DFT results

Task: estimate the rev-vdW-DF2 result for cleavage of the Al–CH3CH(CH2)CH3 bond in adsorbed Al(CH3CH(CH2)CH3)Cl2, yielding AlCl2* + CH3CH(CH2)CH3*, on Al/Ni-terminated NiAl(110).
Answer: transition-state Al–C bond length for the bond being broken 2.87 Å, transition-state imaginary-mode wavenumber with immobile slab atoms, sign dropped 65 1/cm, Bader charge on the adsorbate in the transition state (net) -0.29 e and zero-point vibrational energy correction to the forward reaction barrier -0.02 eV